Calculated properties

compound; symmetry; method; formation energy [eV per atom]
TiV3Co4Ge4; Pm; r2SCAN; -0.33
Ti3TaNb2GeSi2; Cm; PBEsol; -0.67
W3FeCo4; I4/mmm; PBEsol; 0.00
Cu4Ge2SeSTe4; Cm; PET-OMAD-S (machine-learned potential); -0.11